First-principles data

With rev-vdW-DF2//r²SCAN+rVV10, we obtain for MoCl5 on fully dehydroxylated α-quartz SiO2(0001), closed by siloxane bridges (0.70 intact molecules per nm²) (remark: not checked against measurements) a ΔE_ads (negative means binding) of -0.37 eV. Calculations on Si2Cl6 adsorbed on chlorinated monoclinic HfO2(-111), with 2.3 terminal Cl and 6.9 bridging Cl per nm² (coverage 0.76 per nm², intact) with RPBE-D3//r²SCAN+rVV10 (remark: not checked against measurements) yield a ΔE_ads (negative means binding) of -0.42 eV. Calculations on RuO4 adsorbed on Ru(0001) precovered with 9.8 O per nm² (1.02 nm² cell) with RPBE//rev-vdW-DF2 (remark: the same calculation in rev-vdW-DF2 missed its lab check on clean surfaces) yield a binding energy to the surface (negative if bound) of -0.54 eV. Calculations on adsorbed CH3CH2CH3 on Cu(111) with rev-vdW-DF2 (remark: this method missed its lab check) yield a binding energy to the surface (negative if bound) of -0.30 eV and a reaction energy of formation from gaseous CH4 and gaseous H2 of 1.03 eV. With HSE06-D3//r²SCAN+rVV10, we obtain for HNMe2 adsorbed on Si(100)-(2×1), with one OH and one H on each dimer, and every OH on the same side of the row (0.85 intact molecules per nm²) (remark: not checked against measurements) a ΔE_ads (negative means binding) of -0.84 eV. With RPBE-D3//r²SCAN+rVV10, we obtain for (benzene)(1,3-cyclohexadiene)ruthenium adsorbed on hydroxylated α-Al2O3(0001), with 15.3 bridging OH per nm² (0.73 intact molecules per nm²) (remark: not checked against measurements) a ΔE_ads (negative means binding) of -0.89 eV. With rev-vdW-DF2, we obtain for Mo(N(CH3)2)4 adsorbed on Mo(110) precovered with 4.6 NH per nm² (simulation cell of 1.75 nm² in the surface plane) (remark: this method missed its lab check on clean surfaces) a binding energy to the surface (negative if bound) of -2.92 eV. With RPA+rSE@PBEsol//r²SCAN+rVV10, we obtain for AlCl3 adsorbed on hydroxylated β-Ga2O3(010) with 5.8 terminal OH and 5.8 bridging OH per nm² (0.73 intact molecules per nm²) (remark: not checked against measurements; counts from the monomer, though the vapour can be largely dimers; at best metastable, as a reacted form is lower in r2SCAN+rVV10) a ΔE_ads (negative means binding) of -2.57 eV. With r²SCAN+rVV10, we obtain for dicobalt hexacarbonyl tert-butylacetylene adsorbed on bare anatase TiO2(101) (coverage 0.52 per nm², intact) (remark: not checked against measurements) a ΔE_ads (negative means binding) of -1.26 eV. With rev-vdW-DF2, we obtain for adsorbed PtO on Pt(111) (remark: this method missed its lab check) a binding energy to the surface (negative if bound) of -4.07 eV and an E_form (ref. Pt(s), H2O(g), H2(g)) of 2.19 eV. With rev-vdW-DF2//r²SCAN+rVV10, we obtain for BH3 adsorbed at the bare (-111) face of monoclinic ZrO2 (0.75 intact molecules per nm²) (remark: not checked against measurements; counts from the monomer, though the vapour can be largely dimers) a ΔE_ads (negative means binding) of -2.21 eV. Calculations on GeH4 adsorbed on TiN(111), with a full layer of O in the places of the next N, and H on one O in three (coverage 1.08 per nm², intact) with r²SCAN+rVV10 (remark: not checked against measurements; an idealized termination) yield a ΔE_ads (negative means binding) of -0.29 eV. Calculations on the ring species cyclo[CH2CH2CH2CH2CH2CH2CH2CH2] adsorbed on Si-terminated IrSi(011), axes ordered b < a < c with rev-vdW-DF2 (remark: this method missed its lab check) yield a binding energy to the surface (negative if bound) of -0.64 eV and a reaction energy of formation from gaseous CH4 and gaseous H2 of 4.83 eV. With ωB97M-V//r²SCAN+rVV10, we obtain for InMe3 adsorbed on β-Si3N4(0001) with 6.0 F and 6.0 NH per nm² (0.67 intact molecules per nm²) (remark: not checked against measurements) a ΔE_ads (negative means binding) of -0.60 eV. Calculations on RuO4 on pristine cubic (bixbyite) In2O3(111) (0.56 intact molecules per nm²) with RPBE-D3//r²SCAN+rVV10 (remark: not checked against measurements; the gap nearly closes, so it's sensitive to the cell and method) yield a ΔE_ads (negative means binding) of -0.67 eV. With r²SCAN+rVV10, we obtain for GaN(10-10) with one NH2 on each top Ga and one H on each top N, with adsorbed TiCl4 (1.01 intact molecules per nm²) (remark: not checked against measurements) a ΔE_ads (negative means binding) of -1.90 eV.